An In atom (bonded to 5 O; 3.85 Å from the defect) at interstitial H (charge -1; as H on metal; nearest metals Ga at 1.5 Å, In at 3.0 Å, Ga at 3.2 Å, Ga at 3.4 Å and Ga at 3.5 Å) in amorphous InGaZnO4 with a low mass density of 4.75 g cm⁻³ was studied in HSE06 on r²SCAN geometries (remark: such values missed their lab check, which had only other elements; a learned potential made the glass; usually not the lowest form at this charge), where its ¹¹⁵In quadrupolar coupling constant C_Q equals -257 MHz.